DFT results

Sc2AlInN4 [Pmmm, orthorhombic] / PBE / hole effective mass m_h* harmonically averaged over directions 0.395 m₀ / Voigt–Reuss–Hill shear modulus 136.0 GPa / E_VRH 329.7 GPa / ω_max(Γ) of the simulation cell 633.3 cm-1 / Poisson's ratio (Hill) 0.212 / polycrystalline longitudinal elastic wave velocity v_l 8.387 km s⁻¹
In2AlGaO6 [R3, rhombohedral] / RPBE+D3 (remark: doubtful) / hole effective mass m_h* harmonically averaged over directions 2.000 m₀
ordered W0.5Mo0.5O3 [Pm, monoclinic] / r²SCAN (remark: doubtful) / hole effective mass m_h* harmonically averaged over directions 1.737 m₀
Sc6Al3GaN10 [Amm2, orthorhombic] / PBE / hole effective mass m_h* harmonically averaged over directions 0.326 m₀ / E_mix (ref. Sc3Ga2N5 and Sc3Al2N5, both I4/mmm) 0.732 meV per atom
W3MoS7Te [Cm], sheet, 2 layers / r2SCAN+D3(BJ) / hole effective mass m_h* harmonically averaged over directions 1.302 m₀
SiGe5N8 [R-3m] / GLLB-SC (remark: doubtful) / hole effective mass m_h* harmonically averaged over directions 0.788 m₀
rorisite (CaFCl) / r²SCAN (remark: doubtful) / hole effective mass m_h* harmonically averaged over directions 5.534 m₀
Hf2ZrTiN4Br4 [Fmm2, orthorhombic] / r2SCAN+D3(BJ) (remark: doubtful) / hole effective mass m_h* harmonically averaged over directions 0.578 m₀